First-principles data

crystal; space group; method; remark; energy of mixing from LiSr4Ta3O12 and LiSr4Nb3O12 in the Im-3m structure [meV/atom]
LiSr₄Ta₂NbO₁₂; I4/mmm, #139; vdW-DF-C09; doubtful: it includes the strain energy of another functional's geometry; -0.154